G0W0+BSE predicts that CaCdO<sub>2</sub> in P4/nmm, tetragonal (2/2 SL) has a 589 nm refractive index with excitonic contributions included of 2.289.
HISS gives HfTiCo2B6 in C2/m (2 + 2 superlattice) a N(E) within ~0.4 eV of E<sub>F</sub> of 0.124 states/eV per atom.
GGA-PBEsol gives CuAgAlFeS<sub>4</sub> in P2, monoclinic (2/2 SL) (remark: not the ground state) a N(E) within ~0.4 eV of E<sub>F</sub> of 0.473 states/eV per atom, a spin polarization P close to the Fermi level of -12.09 % and a largest local spin magnetic moment μ<sub>spin</sub> of 3.296 μ_B.
SG4 predicts that ordered Cu<sub>2</sub>Sn<sub>0.5</sub>Ge<sub>0.5</sub>STe<sub>2</sub> in Pmm2, orthorhombic (1/1 SL) (remark: doubtful: it includes the strain energy of another functional's geometry) has a formation enthalpy of -0.11 eV per atom.